- matlockite (PbFCl) [P4/nmm], (100) face, 10.2 Å film: PBE+SOC surface formation energy 0.24 J/m²